First-principles data

Task: estimate the r2SCAN+rVV10 result for EtSH adsorbed on fluorinated monoclinic HfO2(001), with 7.6 bridging F per nm² (adsorbed without dissociation, 0.95/nm²) (remark: one of several forms of this termination; the surface is metastable, as it has a lower form).
Answer: shortest S_ads–Hf_surf bond distance 2.75 Å, shortest H-bond distance r(H···O), adsorbate S-H donor 2.01 Å and maximum adsorption-induced S–H bond length change 0.013 Å